At the r²SCAN on r²SCAN+rVV10 geometries level, the adsorbed product of the step BCl3 → BCl2* + Cl* on clean TiN(100) surface (adsorbate coverage of 0.86 per nm²) (remark: the product may have lower forms) shows a work function with the adsorbate of 4.20 eV.
According to r²SCAN on r²SCAN+rVV10 geometries, reacted WCl6 (split into Cl4W (on Ru) and 2 × Cl (on Ru)) on pristine ruthenium (0001) substrate (adsorbate coverage of 0.99 per nm²) (remark: other products may be lower) has a work function with the adsorbate of 5.13 eV.
At the r²SCAN on r²SCAN+rVV10 geometries level, reacted SiH2Cl2 (split into ClH2Si (on Cu) and Cl (on Cu)) on pristine copper (100) substrate (adsorbate coverage of 0.99 per nm²) (remark: other products may be lower) shows a work function with the adsorbate of 4.60 eV.